First-principles data

spin-polarised G₀W₀@HSE06 run on calcium cobalt fluoride CaCoF₆ (space group R-3), start: HSE06 finished: E(lowest unoccupied d) − E_CBM (G₀W₀/HSE06) = 0.00 eV